Computed values

* ordered ZnSe0.5S0.5(11-20) surface (R3m): DFT-r2SCAN surface energy per unit area 0.45 J/m^2
* CsCu2Sb (C2/m): vdW-DF3-opt2 volume per atom 29.7 Å³ per atom
* Y20Hf9N32 (R32): DFT-HSE06 theoretical energy band gap 1.69 eV
* RhGe(001) surface (Pnma): DFT-r2SCAN electron work function 4.55 eV